Calculated properties

Hf1 O3 Sr1 (Pnma, orthorhombic), antimony dopant on a hafnium site / the study of a defect in HSE06 (with r2SCAN's lattice and size correction) / HSE06 antimony donor ionization energy: 1.54 eV / HSE06 defect acceptor level above the VBM: 4.32 eV / deepest defect energy level above the VBM or below the CBM, whichever is closer (DFT-HSE06): 1.54 eV
As1 Cd1 P1 Si1 (I2_12_12_1, orthorhombic), antimony dopant on a silicon site / the study of a defect in HSE06 (with r2SCAN+rVV10's lattice and size correction) / HSE06 antimony donor ionization energy: 0.23 eV / HSE06 defect acceptor level above the VBM: 1.76 eV / deepest defect energy level above the VBM or below the CBM, whichever is closer (DFT-HSE06): 0.23 eV